SiH₂I₂ on silicon-terminated CoSi₂(111) with a pre-existing acetylacetonate (acac) coverage of 3.4 per nm², 1.49 nm² cell, acac: acetylacetonate; optB88-vdW//rev-vdW-DF2 (remark: the same calculation in rev-vdW-DF2 missed its lab check on clean surfaces; the surface itself rearranges; the layer rearranges into a lower form than its reference; the layer has a lower arrangement that the search missed); adsorption energy (negative values indicate binding): -0.44 eV
oxidation of the Ge–Ge bond in the germanium cluster model Ge(OH)₂F–GeH₃ by HO₂⁻ in aqueous solution, microsolvated by 3 additional H2O, c(etchant) = 1 mol/L, oxidation in multiple steps; B3LYP-D4/C-PCM (remark: this method missed its lab check; ωB97M-V's barriers for Ge and SiGe are far above those from measured etch rates); G(top) − G(bottom) at 25 °C for the two points that set the ωB97M-V barrier: 62.0 kJ/mol
gaseous SnF(OH)3, name: fluorotrihydroxotin; binary-encounter-Bethe (BEB) theory on G0W0 levels//ωB97X-D3(BJ) (remark: not checked against measurements); total electron-impact ionization cross section at 15 eV: 0.557 Å²; total electron-impact ionization cross section at 20 eV: 2.47 Å²; total electron-impact ionization cross section at 30 eV: 5.65 Å²; total electron-impact ionization cross section at 50 eV: 8.79 Å²; total electron-impact ionization cross section at 70 eV: 9.89 Å²; total electron-impact ionization cross section at 100 eV: 10.2 Å²
magnesium oxide, substitutional Na on the Mg site (Na_Mg), charge 0, spin 1/2, about Cs symmetry, nucleus: O with 5 Mg at 2.13 to 2.17 Å and 1 Na at 2.23 Å, with the most spin; hybrid DFT (HSE06) (remark: HSE06, which gave the structure, may spread the hole too far; its structure isn't quite that of the measured centre); principal component of A(¹⁷O) with the smallest absolute value: 54.5 MHz; ¹⁷O HFC principal value Aii (second largest in magnitude): 55.0 MHz; oxygen-17 hyperfine interaction tensor eigenvalue farthest from zero: -201 MHz; A_iso^core(¹⁷O): 72.3 MHz
3C-silicon carbide, substitutional Pt on the Si site (Pt_Si), 3C polytype, charge 0, spin 1, about Cs symmetry, nucleus: C with 4 Si at 1.88 to 1.89 Å, 4.78 Å from the atom with the most spin, mean of 4 alike; hybrid DFT (HSE06) (remark: the ground state is unsure); ¹³C hyperfine tensor eigenvalue with the smallest absolute value: 8.53 MHz; intermediate-magnitude principal value of the ¹³C hyperfine tensor: 8.58 MHz; largest-magnitude principal value of the ¹³C hyperfine tensor: 13.0 MHz; part of the ¹³C hyperfine constant a_iso due to core-electron spin polarization: -1.35 MHz
A-lanthanum oxide, vacancy–Hf complex (V_O–Hf_La), charge-state-specific ground-state geometry; DD-r²SCAN (remark: not checked against measurements); lowest principal value of the force dipole tensor at defect charge q = +1, Fermi level at the top of the valence band (positive when it dilates the crystal): -7.0 eV; median eigenvalue of Pij for q = +1 and EF = Ev (positive = lattice expansion): -4.9 eV; P1 in the +1 charge state for EF = Ev (elastic dipole principal values ordered P1 ≥ P2 ≥ P3, positive for dilatation of the crystal): 0.2 eV
SiO₂(101) (α-cristobalite, 4.9 single silanols/nm²), band of the N-H stretch of NH bonded to Hf and N (one mode per cell) at the reacting site after the step O-HfCl3* + Me2NNH2 → O-HfCl2(NHNMe2)* + HCl (earlier: HfCl4 binds at O-H and loses Cl as HCl), in-plane cell area of 1.6 nm²; rev-vdW-DF2 (remark: the product may have lower forms); mean length of the bonds involved in the stretch: 1.024 angstrom
monoclinic HfO2 (space group P21/c), Ca on Hf's site next to interstitial Cu, charge 0, spin 1/2, about C1 symmetry, nucleus: O with 1 Cu at 1.90 Å, 2 Hf at 2.06 to 2.14 Å and 1 Ca at 2.33 Å, 1.9 Å from the atom with the most spin; r²SCAN on HSE06 geometries (remark: in a test radical the isotropic part was over 25% off the all-electron value); ¹⁷O Fermi contact term: -46.7 MHz; ¹⁷O dipolar hyperfine coupling T (A∥ = a_iso + 2T): -16.8 MHz